First-principles data

1. PdS (space group P42/mmc), (101) surface, 15.1 Å film: DFT-LDA (remark: doubtful: it includes the strain energy of another functional's geometry) surface energy per unit area 0.83 J/m2
2. (010)-oriented VNi2Ge surface (space group P2_1/m), d_slab = 5.7 Å: DFT (PBEsol) surface energy per unit area 2.06 J/m2
3. (001)-oriented Ti3Nb2C4 surface (space group C2/m), d_slab = 6.5 Å: HISS (remark: doubtful: it includes the strain energy of another functional's geometry) surface energy per unit area 2.76 J/m2
4. HgZn2S2Se (space group P3m1), (11-20) surface, 6.0 Å film: r2SCAN+SOC (remark: doubtful: it includes the strain energy of another functional's geometry) surface energy per unit area 0.39 J/m2
5. (11-20)-oriented Ga3AlN2P2 surface (space group R3m), d_slab = 3.5 Å: r2SCAN meta-GGA surface energy per unit area 0.46 J/m2
6. (010)-oriented PbCd3S4 surface (space group Cm), d_slab = 4.2 Å: HSE06 hybrid DFT surface energy per unit area 0.24 J/m2
7. (001)-oriented Y3AlSe2 surface (space group Immm), d_slab = 6.3 Å: PET-MAD-S 1.6 (machine-learned potential) surface energy per unit area 1.05 J/m2
8. (10-10)-oriented Sc6Zr2Ag surface (space group P-62m), d_slab = 14.6 Å: WC (remark: doubtful: it includes the strain energy of another functional's geometry) surface energy per unit area 1.71 J/m2